[WC] NiAs-type nickel monoantimonide, pressure: 10 GPa: mean density of states in a window of roughly ±0.2 eV centred on EF = 0.450 states/eV per atom
[r²SCAN] TaAlRu2 (P4/mmm, #123): mean density of states in a window of roughly ±0.2 eV centred on EF = 0.201 states/eV per atom, average vF = 4.939 10⁵ m/s, ħω_p (directional average) = 3.432 eV, free-carrier plasma energy in the ab plane = 3.834 eV, c-axis Drude plasma frequency = 2.437 eV, direction-averaged ρλ = 28.15 10⁻¹⁶ Ω m²
[GGA-PBEsol] tantalum(III) nitride (P-62m, #189): mean density of states in a window of roughly ±0.2 eV centred on EF = 0.095 states/eV per atom, ħω_p (directional average) = 3.285 eV, free-carrier plasma energy in the ab plane = 3.296 eV, c-axis Drude plasma frequency = 3.263 eV, direction-averaged ρλ = 33.93 10⁻¹⁶ Ω m², in-plane ρλ product = 32.72 10⁻¹⁶ Ω m²
[GGA-PBEsol] NbTaC2 (P4/nmm), on the lattice of HfTaC2: mean density of states in a window of roughly ±0.2 eV centred on EF = 0.364 states/eV per atom
[WC] NaAg2 (Fd-3m, #227): mean density of states in a window of roughly ±0.2 eV centred on EF = 0.278 states/eV per atom
[r²SCAN] TiCd (P4/nmm, #129): mean density of states in a window of roughly ±0.2 eV centred on EF = 0.553 states/eV per atom
[GGA-PBEsol] VAlB (Cmcm, #63), using the MoAlB cell parameters: mean density of states in a window of roughly ±0.2 eV centred on EF = 0.595 states/eV per atom
[GGA-PBE] TaMo2 (I4/mmm): mean density of states in a window of roughly ±0.2 eV centred on EF = 0.437 states/eV per atom, average vF = 7.728 10⁵ m/s